According to ωB97X-D3(BJ), the product complex of the gas-phase silylation Ta((CH3)3CN)(N(CH3)2)3 + SiHCl3 → Ta((CH3)3CN)(N(CH3)2)2(SiCl3) + HN(CH3)2 (singlet) has a H–N distance (bond formed in the reaction) of 1.02 angstrom and a Mayer bond order of the H–N bond formed in the reaction of 0.92.
According to ωB97X-D3(BJ), the reactant complex of the gas-phase addition Nb((CH3)3CN)(N(CH3)2)3 + N2H4 → Nb((CH3)3CNH)(N(CH3)2)3(NH2NH) (singlet) has a r(H–N) of the scissile bond of 1.01 angstrom, a MBO of the H–N bond that breaks in the reaction of 0.94, a Nb–N distance (bond formed in the reaction) of 2.46 angstrom, a Mayer bond order of the Nb–N bond formed in the reaction of 0.35, a H–N distance (bond formed in the reaction) of 2.86 angstrom and a Mayer bond order of the H–N bond formed in the reaction of 0.00.